Relaxed structures from a DFT study of Al on Si's site next to interstitial Ni in Si (Fd-3m)

They can include metastable forms, forms that only their symmetry keeps from distorting, and reference structures, such as a clean host or a free molecule. Many lattices were held, and may come from another functional. Learned potentials proposed many of the starting structures, and made any amorphous part.

A supercell with the defect (1 Al, 1 Ni and 215 Si atoms, charge -1), relaxed in r2SCAN:
217
Lattice="16.3327 0 0 0 0 16.3327 0 -16.3327 0" pbc="T T T"
Si 6.123 -15.659 0.679
Si 11.564 -15.651 0.686
Si 0.674 -15.647 0.692
Si 3.395 -12.926 0.693
Si 8.849 -12.93 0.686
Si 14.289 -12.927 0.682
Si 0.677 -10.207 0.683
Si 6.121 -10.207 0.685
Si 11.567 -10.206 0.68
Si 3.401 -7.482 0.687
Si 8.845 -7.486 0.681
Si 14.289 -7.484 0.679
Si 0.68 -4.767 0.686
Si 6.125 -4.765 0.678
Si 11.569 -4.762 0.679
Si 3.409 -2.04 0.676
Si 8.848 -2.042 0.678
Si 14.287 -2.039 0.683
Si 4.763 -14.293 2.041
Si 10.207 -14.291 2.041
Si 15.646 -14.288 2.048
Si 2.037 -11.563 2.049
Si 7.483 -11.569 2.043
Si 12.928 -11.566 2.041
Si 4.762 -8.846 2.046
Si 10.206 -8.846 2.043
Si 15.649 -8.844 2.041
Si 2.041 -6.123 2.041
Si 7.485 -6.125 2.042
Si 12.93 -6.122 2.041
Si 4.766 -3.403 2.04
Si 10.208 -3.402 2.041
Si 15.652 -3.399 2.041
Si 2.044 -0.68 2.039
Si 7.488 -0.681 2.04
Si 12.928 -0.679 2.044
Si 3.403 -15.654 3.405
Si 8.854 -15.654 3.398
Si 14.287 -15.652 3.407
Si 0.677 -12.929 3.408
Si 6.123 -12.932 3.405
Si 11.562 -12.928 3.397
Si 3.4 -10.206 3.409
Si 8.843 -10.208 3.404
Si 14.288 -10.205 3.402
Si 0.678 -7.479 3.397
Si 6.123 -7.486 3.405
Si 11.568 -7.485 3.403
Si 3.405 -4.77 3.397
Si 8.847 -4.764 3.403
Si 14.29 -4.761 3.402
Si 0.682 -2.041 3.402
Si 6.128 -2.045 3.4
Si 11.567 -2.041 3.405
Si 2.041 -14.292 4.767
Si 7.499 -14.293 4.752
Si 12.916 -14.288 4.752
Si 4.758 -11.574 4.77
Si 10.205 -11.567 4.764
Si 15.648 -11.564 4.763
Si 2.039 -8.832 4.753
Si 7.482 -8.849 4.766
Si 12.929 -8.845 4.765
Si 4.764 -6.126 4.766
Si 10.208 -6.125 4.764
Si 15.651 -6.122 4.762
Si 2.045 -3.413 4.751
Si 7.487 -3.404 4.764
Si 12.931 -3.399 4.764
Si 4.77 -0.684 4.759
Si 10.208 -0.681 4.766
Si 15.657 -0.676 4.766
Si 0.683 -15.65 6.134
Si 6.142 -15.651 6.106
Si 11.572 -15.654 6.125
Si 3.398 -12.935 6.136
Si 8.847 -12.932 6.126
Si 14.27 -12.93 6.107
Si 0.682 -10.189 6.108
Si 6.122 -10.212 6.129
Si 11.565 -10.207 6.125
Si 3.403 -7.49 6.126
Si 8.845 -7.487 6.125
Si 14.29 -7.483 6.125
Si 0.683 -4.765 6.123
Si 6.126 -4.766 6.126
Si 11.57 -4.763 6.123
Si 3.405 -2.059 6.105
Si 8.847 -2.043 6.126
Si 14.295 -2.041 6.126
Si 4.781 -14.312 7.467
Si 10.213 -14.292 7.483
Si 15.631 -14.273 7.464
Si 7.483 -11.575 7.49
Si 12.926 -11.565 7.485
Si 2.024 -11.549 7.468
Si 4.759 -8.855 7.492
Si 10.205 -8.847 7.487
Si 15.649 -8.844 7.485
Si 2.043 -6.129 7.484
Si 7.486 -6.127 7.487
Si 12.93 -6.121 7.486
Si 4.768 -3.403 7.485
Si 10.21 -3.403 7.485
Si 15.659 -3.401 7.486
Si 2.065 -0.697 7.464
Si 7.485 -0.683 7.485
Si 12.938 -0.677 7.489
Si 3.438 -15.69 8.803
Si 8.854 -15.656 8.841
Si 14.308 -15.653 8.849
Si 0.599 -12.853 8.793
Si 6.122 -12.945 8.845
Si 11.571 -12.933 8.849
Si 8.845 -10.211 8.849
Si 0.682 -7.489 8.849
Si 6.126 -7.492 8.847
Si 11.558 -7.476 8.846
Si 3.407 -4.772 8.842
Si 8.85 -4.767 8.846
Si 14.293 -4.762 8.847
Si 0.696 -2.041 8.84
Si 11.574 -2.043 8.844
Si 3.402 -10.225 8.853
Si 14.266 -10.184 8.851
Si 6.133 -2.051 8.857
Al 2.005 -14.247 10.112
Si 7.498 -14.296 10.201
Si 12.939 -14.293 10.206
Si 4.767 -11.589 10.219
Si 10.208 -11.571 10.21
Si 15.62 -11.536 10.204
Si 2.043 -8.853 10.208
Si 7.49 -8.846 10.211
Si 12.912 -8.829 10.208
Si 4.767 -6.13 10.207
Si 10.205 -6.121 10.209
Si 15.653 -6.125 10.209
Si 2.048 -3.413 10.2
Si 7.495 -3.411 10.206
Si 12.93 -3.404 10.209
Si 4.768 -0.686 10.207
Si 10.214 -0.682 10.205
Si 15.677 -0.683 10.213
Si 0.648 -15.677 11.618
Si 6.145 -15.657 11.566
Si 11.573 -15.652 11.567
Si 3.426 -12.894 11.62
Si 8.845 -12.932 11.572
Si 14.292 -12.928 11.572
Si 0.677 -10.208 11.573
Si 6.125 -10.21 11.56
Si 11.566 -10.206 11.57
Si 3.403 -7.49 11.57
Si 8.85 -7.487 11.568
Si 14.288 -7.483 11.57
Si 0.681 -4.762 11.57
Si 6.132 -4.773 11.567
Si 11.57 -4.766 11.567
Si 3.406 -2.063 11.569
Si 8.856 -2.049 11.566
Si 14.296 -2.04 11.556
Ni 2.901 -15.154 12.126
Si 10.21 -14.291 12.929
Si 15.636 -14.298 12.943
Si 2.048 -11.551 12.945
Si 7.482 -11.567 12.932
Si 12.929 -11.568 12.929
Si 4.764 -8.852 12.93
Si 10.207 -8.847 12.931
Si 15.651 -8.844 12.929
Si 2.042 -6.125 12.929
Si 7.49 -6.13 12.93
Si 12.929 -6.124 12.931
Si 4.771 -3.415 12.926
Si 10.214 -3.406 12.929
Si 15.649 -3.399 12.929
Si 7.499 -0.687 12.924
Si 12.936 -0.679 12.926
Si 4.838 -14.27 12.952
Si 2.02 -0.755 12.957
Si 8.848 -15.652 14.291
Si 3.394 -15.649 14.326
Si 14.274 -15.641 14.303
Si 0.685 -12.935 14.287
Si 6.137 -12.916 14.326
Si 11.566 -12.928 14.293
Si 3.39 -10.19 14.306
Si 8.845 -10.207 14.291
Si 14.293 -10.21 14.292
Si 0.677 -7.483 14.293
Si 6.124 -7.489 14.29
Si 11.57 -7.488 14.291
Si 3.402 -4.765 14.293
Si 8.85 -4.767 14.289
Si 14.289 -4.762 14.289
Si 0.664 -2.057 14.326
Si 6.133 -2.049 14.281
Si 11.572 -2.039 14.287
Si 15.657 -11.573 15.649
Si 7.49 -3.405 15.65
Si 4.772 -0.686 15.635
Si 10.211 -0.68 15.65
Si 2.037 -14.287 15.67
Si 7.494 -14.293 15.664
Si 12.919 -14.289 15.663
Si 4.75 -11.56 15.662
Si 10.205 -11.567 15.653
Si 2.037 -8.834 15.664
Si 7.484 -8.848 15.653
Si 12.931 -8.848 15.651
Si 4.763 -6.127 15.652
Si 10.21 -6.127 15.652
Si 15.65 -6.121 15.652
Si 2.042 -3.411 15.665
Si 12.93 -3.4 15.65
Si 15.642 -0.668 15.661

A supercell with the defect (1 Al, 1 Ni and 63 Si atoms, charge -1), relaxed in r2SCAN:
65
Lattice="10.8884 0 0 0 0 10.8885 0 -10.8885 0" pbc="T T T"
Si 0.678 -10.207 0.686
Si 6.13 -10.219 0.667
Si 3.405 -7.512 0.684
Si 8.863 -7.482 0.664
Si 0.656 -4.788 0.722
Si 6.147 -4.768 0.68
Si 3.423 -2.007 0.733
Si 8.845 -2.044 0.688
Ni 2.909 -4.275 1.227
Si 4.773 -8.867 2.035
Si 10.207 -8.841 2.04
Si 7.508 -6.128 2.033
Si 10.203 -3.411 2.045
Si 7.481 -0.683 2.043
Si 2.019 -6.196 2.065
Si 4.837 -3.378 2.056
Si 2.05 -0.662 2.054
Si 3.39 -10.195 3.415
Si 8.85 -10.212 3.399
Si 0.658 -7.492 3.433
Si 6.138 -7.498 3.384
Si 3.391 -4.769 3.434
Si 8.84 -4.75 3.406
Si 0.688 -2.048 3.398
Si 6.125 -2.025 3.437
Si 4.78 -6.135 4.74
Si 7.49 -8.852 4.763
Si 2.039 -8.838 4.765
Si 10.2 -6.106 4.775
Si 2.042 -3.402 4.779
Si 7.485 -3.401 4.762
Si 4.741 -0.675 4.782
Si 10.215 -0.684 4.757
Si 0.685 -10.2 6.112
Si 6.117 -10.207 6.132
Si 3.41 -7.494 6.108
Si 8.844 -7.486 6.13
Si 0.68 -4.757 6.142
Si 6.136 -4.77 6.108
Si 3.39 -2.048 6.149
Si 8.832 -2.04 6.113
Si 4.758 -8.847 7.495
Si 10.212 -8.847 7.484
Si 2.067 -6.137 7.465
Si 7.486 -6.123 7.491
Si 4.778 -3.429 7.469
Si 10.187 -3.383 7.47
Si 2.022 -0.666 7.48
Si 7.48 -0.681 7.489
Si 0.701 -7.492 8.838
Si 3.433 -4.799 8.811
Si 8.867 -4.772 8.846
Si 6.125 -2.064 8.845
Si 0.593 -1.966 8.805
Si 3.406 -10.232 8.851
Si 8.821 -10.186 8.852
Si 6.12 -7.488 8.859
Al 2.015 -3.347 10.11
Si 2.051 -8.863 10.202
Si 7.479 -8.833 10.215
Si 4.764 -6.127 10.211
Si 10.244 -6.128 10.207
Si 7.505 -3.411 10.2
Si 4.769 -0.708 10.215
Si 10.171 -0.645 10.21

A supercell with the defect (1 Al, 1 Ni and 63 Si atoms, charge -1), relaxed in HSE06:
65
Lattice="10.8884 0 0 0 0 10.8885 0 -10.8885 0" pbc="T T T"
Si 0.678 -10.206 0.686
Si 6.133 -10.219 0.667
Si 3.404 -7.511 0.685
Si 8.862 -7.484 0.663
Si 0.644 -4.796 0.719
Si 6.144 -4.766 0.68
Si 3.43 -1.996 0.724
Si 8.845 -2.045 0.688
Ni 2.869 -4.236 1.273
Si 4.774 -8.867 2.033
Si 10.207 -8.84 2.039
Si 7.508 -6.127 2.031
Si 10.201 -3.414 2.044
Si 7.482 -0.684 2.043
Si 2.019 -6.195 2.065
Si 4.833 -3.377 2.056
Si 2.054 -0.66 2.05
Si 3.39 -10.195 3.415
Si 8.853 -10.216 3.398
Si 0.658 -7.492 3.433
Si 6.141 -7.5 3.383
Si 3.397 -4.775 3.445
Si 8.838 -4.752 3.407
Si 0.693 -2.053 3.393
Si 6.124 -2.025 3.436
Si 4.786 -6.14 4.744
Si 7.493 -8.854 4.762
Si 2.039 -8.838 4.764
Si 10.2 -6.106 4.776
Si 2.043 -3.404 4.781
Si 7.484 -3.401 4.761
Si 4.741 -0.674 4.781
Si 10.221 -0.687 4.753
Si 0.686 -10.202 6.111
Si 6.118 -10.207 6.132
Si 3.41 -7.496 6.108
Si 8.844 -7.487 6.13
Si 0.679 -4.758 6.143
Si 6.138 -4.77 6.109
Si 3.392 -2.048 6.15
Si 8.834 -2.041 6.11
Si 4.759 -8.847 7.494
Si 10.213 -8.849 7.483
Si 2.069 -6.137 7.463
Si 7.486 -6.124 7.491
Si 4.779 -3.43 7.468
Si 10.187 -3.382 7.47
Si 2.023 -0.666 7.479
Si 7.482 -0.682 7.487
Si 0.703 -7.493 8.835
Si 3.432 -4.799 8.809
Si 8.866 -4.771 8.845
Si 6.127 -2.065 8.842
Si 0.594 -1.967 8.805
Si 3.406 -10.231 8.85
Si 8.822 -10.187 8.852
Si 6.119 -7.487 8.86
Al 2.013 -3.35 10.114
Si 2.052 -8.862 10.202
Si 7.479 -8.833 10.213
Si 4.763 -6.126 10.211
Si 10.24 -6.132 10.203
Si 7.505 -3.411 10.2
Si 4.776 -0.702 10.209
Si 10.172 -0.645 10.209

A supercell with the defect (1 Al, 1 Ni and 63 Si atoms, charge -1), relaxed in PBEsol:
65
Lattice="10.8884 0 0 0 0 10.8885 0 -10.8885 0" pbc="T T T"
Si 0.679 -10.208 0.687
Si 6.13 -10.223 0.664
Si 3.402 -7.514 0.689
Si 8.866 -7.48 0.662
Si 0.672 -4.789 0.719
Si 6.148 -4.763 0.685
Si 3.423 -2.022 0.74
Si 8.847 -2.047 0.69
Ni 2.96 -4.328 1.166
Si 4.776 -8.87 2.035
Si 10.206 -8.841 2.039
Si 7.511 -6.128 2.033
Si 10.212 -3.415 2.04
Si 7.482 -0.683 2.043
Si 2.014 -6.203 2.07
Si 4.845 -3.374 2.064
Si 2.051 -0.667 2.053
Si 3.387 -10.194 3.414
Si 8.851 -10.213 3.4
Si 0.648 -7.492 3.44
Si 6.141 -7.5 3.383
Si 3.394 -4.771 3.418
Si 8.841 -4.746 3.404
Si 0.689 -2.051 3.397
Si 6.127 -2.015 3.446
Si 4.782 -6.135 4.735
Si 7.49 -8.854 4.766
Si 2.037 -8.834 4.765
Si 10.194 -6.101 4.781
Si 2.047 -3.405 4.771
Si 7.484 -3.4 4.763
Si 4.735 -0.669 4.788
Si 10.217 -0.686 4.756
Si 0.686 -10.201 6.11
Si 6.113 -10.203 6.138
Si 3.411 -7.491 6.106
Si 8.842 -7.487 6.134
Si 0.683 -4.754 6.142
Si 6.138 -4.773 6.107
Si 8.83 -2.038 6.114
Si 3.39 -2.054 6.151
Si 4.754 -8.842 7.5
Si 10.213 -8.85 7.484
Si 2.068 -6.135 7.466
Si 7.483 -6.124 7.496
Si 4.78 -3.432 7.47
Si 10.185 -3.383 7.468
Si 2.024 -0.666 7.478
Si 7.477 -0.68 7.492
Si 0.704 -7.495 8.836
Si 3.425 -4.789 8.816
Si 8.87 -4.775 8.848
Si 6.125 -2.067 8.845
Si 0.578 -1.952 8.799
Si 3.408 -10.237 8.854
Si 8.812 -10.176 8.853
Si 6.108 -7.477 8.867
Al 2.004 -3.329 10.103
Si 2.052 -8.865 10.202
Si 7.471 -8.824 10.218
Si 4.751 -6.113 10.224
Si 10.252 -6.128 10.208
Si 7.508 -3.412 10.2
Si 4.766 -0.716 10.22
Si 10.161 -0.635 10.213

A supercell with the defect (1 Al, 1 Ni and 63 Si atoms, charge -1), relaxed in RPBE:
65
Lattice="10.8884 0 0 0 0 10.8885 0 -10.8885 0" pbc="T T T"
Si 0.679 -10.21 0.688
Si 6.13 -10.219 0.668
Si 3.397 -7.514 0.691
Si 8.863 -7.481 0.664
Si 0.668 -4.793 0.715
Si 6.147 -4.76 0.69
Si 3.43 -2.02 0.733
Si 8.848 -2.048 0.689
Ni 2.997 -4.364 1.124
Si 4.774 -8.867 2.037
Si 10.206 -8.843 2.04
Si 7.508 -6.129 2.035
Si 10.214 -3.416 2.039
Si 7.485 -0.682 2.042
Si 2.006 -6.208 2.075
Si 4.85 -3.366 2.072
Si 2.053 -0.672 2.05
Si 3.388 -10.197 3.413
Si 8.85 -10.212 3.401
Si 0.647 -7.499 3.446
Si 6.138 -7.498 3.387
Si 3.395 -4.772 3.417
Si 8.843 -4.749 3.402
Si 0.688 -2.05 3.396
Si 6.135 -2.011 3.45
Si 4.779 -6.134 4.74
Si 7.489 -8.852 4.766
Si 2.039 -8.84 4.768
Si 10.194 -6.103 4.782
Si 2.046 -3.405 4.768
Si 7.488 -3.403 4.764
Si 4.739 -0.667 4.789
Si 10.216 -0.686 4.756
Si 0.684 -10.202 6.112
Si 6.115 -10.2 6.14
Si 3.41 -7.492 6.109
Si 8.841 -7.486 6.135
Si 0.683 -4.755 6.14
Si 6.136 -4.77 6.109
Si 3.392 -2.054 6.147
Si 8.832 -2.039 6.115
Si 4.755 -8.84 7.502
Si 10.211 -8.849 7.485
Si 2.065 -6.136 7.467
Si 7.481 -6.123 7.496
Si 4.779 -3.43 7.472
Si 10.186 -3.384 7.468
Si 2.026 -0.666 7.476
Si 7.478 -0.68 7.491
Si 0.699 -7.493 8.838
Si 3.42 -4.786 8.816
Si 8.867 -4.772 8.847
Si 6.124 -2.062 8.846
Si 0.578 -1.949 8.795
Si 3.407 -10.233 8.853
Si 8.812 -10.177 8.853
Si 6.108 -7.473 8.869
Al 1.996 -3.324 10.099
Si 2.049 -8.864 10.202
Si 7.47 -8.824 10.218
Si 4.748 -6.11 10.226
Si 10.243 -6.129 10.207
Si 7.504 -3.411 10.201
Si 4.768 -0.708 10.219
Si 10.161 -0.635 10.212
